Task: estimate the DFT (r2SCAN) result for crystalline germanium (Fd-3m) with 8.1×10²⁰ cm⁻³ of gallium impurities occupying 1.85% of the lattice sites (periodic array of neutral dopants, at the undoped r2SCAN lattice, conduction band edge taken at L) (remark: not checked against measurements).
Answer: spin–orbit coupling (SOC) contribution to the depth of E_F below the valence band top for the pure host with rigid bands at the same hole density 0.090 eV

Q: What does DFT (r2SCAN) give for bulk InAs (F-43m) in which 3.7% of the indium sites are occupied by beryllium (impurity density 6.6×10²⁰ cm⁻³) (periodic array of neutral dopants, at the undoped r2SCAN+rVV10 lattice) (remark: not checked against measurements)?
A: The spin–orbit coupling (SOC) contribution to the depth of E_F below the valence band top for the pure host with rigid bands at the same hole density is 0.097 eV.

Q: What does DFT (r2SCAN) give for heavily silicon-doped InP (F-43m, 1.2×10²¹ dopant atoms/cm³ on 6.25% of the phosphorus sites) (periodic array of neutral dopants, at the undoped r2SCAN+rVV10 lattice) (remark: not checked against measurements)?
A: The spin–orbit coupling (SOC) contribution to the depth of E_F below the valence band top for the pure host with rigid bands at the same hole density is 0.029 eV.

Q: What does DFT (r2SCAN) give for heavily carbon-doped InAs (F-43m, 1.1×10²¹ dopant atoms/cm³ on 6.25% of the arsenic sites) (periodic array of neutral dopants, at the undoped r2SCAN+rVV10 lattice) (remark: not checked against measurements)?
A: The spin–orbit coupling (SOC) contribution to the depth of E_F below the valence band top for the pure host with rigid bands at the same hole density is 0.102 eV.